DFT results

At the r2SCAN level, the (021) surface of Na2OsVO6 (C2/m) shows a surface energy of 0.97 J/m².
According to r2SCAN, a Co2SiB(001) slab (P21) has a surface energy of 2.11 J/m².
At the r2SCAN+U level, a manganese orthosilicate(001) slab (I-42d) shows a surface energy of 1.15 J/m².
At the r2SCAN+D4 level, the (103) surface of S (Pnnm) shows a surface energy of 0.13 J/m².